First-principles data

InGaNSb (space group Pmc2_1, No. 26), uniaxial [001] strain of +2%, laterally clamped by MS2 → DOS near EF (about ±0.2 eV) 0.121 states/eV per atom
TaVO5 (space group P2/m, No. 10) by DFT (PBE) (remark: doubtful) → average electron effective mass 1.52 m₀
Hf2ZrNbO8 (space group Pmm2, No. 25), under biaxial strain of -0.75% in the (001) plane by revTPSS (remark: doubtful) → DOS near EF (about ±0.4 eV) 0.257 states/eV per atom
FeNiB2 (space group Imma, No. 74) by PET-OMat-S (machine-learned potential) → mean atomic volume 8 Å3/atom
Pd2SnGe (space group Pmn2_1, No. 31), -2% [100] uniaxial strain by TPSS → DOS near EF (about ±0.2 eV) 0.249 states/eV per atom
Na3BN2 (space group P21/c), +1.6% biaxial strain in the (100) plane, other dimensions held by rev-vdW-DF2 → directionally averaged hole effective mass (harmonic mean) 3.429 m₀
MoCo2B4 (space group Immm), -3% uniaxial strain along [001], other dimensions held by DFT (PBE) → mean distance to the closest neighbouring atom 1.907 Å, shortest B nearest-neighbour distance 1.770 Å, maximum first-shell B–neighbour separation r_max 2.035 Å
Sc2TaNbN4 (space group P-6m2, No. 187) by DFT (PBEsol) (remark: doubtful: it includes the strain energy of another functional's geometry) → E_form -1.8 eV/atom
Cs2SnClI5 (space group I4mm, No. 107) by revPBE (remark: doubtful) → directionally averaged hole effective mass (harmonic mean) 1.375 m₀
LaFe4P12 (space group Im-3), -0.8% uniaxial strain along [111] by DFT (PBE) → DOS near EF (about ±0.4 eV) 0.307 states/eV per atom, strain energy 0.810 meV/atom, uniaxial normal stress (compression negative) -2.243 GPa
Mn3RhN (space group Pm-3m) by DFT (PBE) → lowest q = 0 optical phonon frequency ν_opt (minus sign if imaginary) -107.0 cm^-1
BaSnZr2O6 (space group Pmm2, No. 25) by WC → theoretical energy band gap 2.8 eV